First-principles data

crystal; symmetry; method; result
monoclinic Rb2NiCl7; C2/c; r2SCAN+U+rVV10; magnetic polarization J 0.042 T
monoclinic KCeBr3; C2/m; r2SCAN+U; magnetic polarization J 0.13 T
Np3(SH)S5; Cmc21; r2SCAN; "magnetic polarization J 0.50 T; spin polarisation at the Fermi level 100 %"
CuNi2GeO6; R3; r2SCAN+U; "magnetic polarization J 0.12 T; spin polarisation at the Fermi level 100 %"
cubic CrAsS; P2_13; r2SCAN; magnetic polarization J 0.66 T
CaY3Ru; C2/m; r2SCAN; "magnetic polarization J 0.062 T; spin polarisation at the Fermi level 15 %"
MnPtCu2; P4/mmm; r2SCAN; "magnetic polarization J 1.03 T; spin polarisation at the Fermi level -9 %"
Ba6PdAg; P-31c; r2SCAN; "magnetic polarization J 0.010 T; spin polarisation at the Fermi level -5 %"
monoclinic CaVSi2O7; C2; r2SCAN+U; magnetic polarization J 0.094 T
tetragonal Rh4PdGa3; P4/mmm; r2SCAN; "magnetic polarization J 0.11 T; spin polarisation at the Fermi level -39 %"
Li2LaPuF8; I-4; r2SCAN; magnetic polarization J 0.36 T
orthorhombic Ti2CuZn3; Pmm2; r2SCAN; "magnetic polarization J 0.12 T; spin polarisation at the Fermi level 0.0 %"
cubic Cs4PtH6; Im-3m; r2SCAN+rVV10; "magnetic polarization J 0.052 T; spin polarisation at the Fermi level 70 %"
monoclinic Ba4CaCu2V4F28; C2; r2SCAN+U; magnetic polarization J 0.085 T
monoclinic Tl2PuI4Br2; C2/m; r2SCAN+rVV10; magnetic polarization J 0.13 T
trigonal Ba3BiZr2O9; P-3m1; r2SCAN; "magnetic polarization J 0.050 T; spin polarisation at the Fermi level 10 %"